Computed values

Calculations on the scission of the B–O bond in the borosilicate glass model cluster B(OH)F-OSi(OH)3 by aqueous H2PO4⁻ (3 extra explicit H2O, [etchant] = 1 M, associative alternative to the lowest pathway found) with ωB97M-V/SMD//B3LYP-D4 (remark: this method missed its lab check; rough, as a constrained structure stands in for a saddle) yield a maximum Gibbs energy rise from the reactants or any minimum to a later transition state at 25 °C of 44.1 kJ mol⁻¹.
With ωB97M-V/SMD//B3LYP-D4, we obtain for the aqueous oxidation of the Ge-Si bond of Ge(OH)2F-SiH3 (a cluster model of SiGe) by HO2⁻ (3 further explicit waters, etchant at 1 mol/L, an alternative to the lowest path found, multistep oxidation) (remark: this method missed its lab check; rough, as a constrained structure stands in for a saddle; ωB97M-V's barriers for Ge and SiGe are far above those from measured etch rates) a maximum Gibbs energy rise from the reactants or any minimum to a later transition state at 25 °C of 91.6 kJ mol⁻¹.